HSE12s gives Na3Ca3Sb2Bi (space group No. 189) a calculated bandgap energy of 1.11 eV.

HSE12+SOC predicts that a (001)-oriented surface of YAl (space group No. 63) (11.0 Å thick film) has a calculated bandgap energy of 0.00 eV.

PBEsol gives the (100) surface of Mn2CoAl2B2 (space group Cmmm) (4.3 Å film) a calculated bandgap energy of 0.00 eV.

HISS+SOC gives a (100)-oriented surface of InGaTe3 (space group No. 5) (6.4 Å thick film) a calculated bandgap energy of 1.30 eV.

PBEsol gives Cu2CoSiO5 (space group No. 12) a calculated bandgap energy of 0.00 eV.

HSE06 predicts that a (001)-oriented surface of ZrF4 (space group No. 14) (15.3 Å thick film) has a calculated bandgap energy of 7.06 eV.

vdW-DF-C09 predicts that Zr4Mn (space group No. 87) has a calculated bandgap energy of 0.00 eV.

r2SCAN gives a (001)-oriented surface of VCoSi (space group No. 62) (13.5 Å thick film) a calculated bandgap energy of 0.00 eV.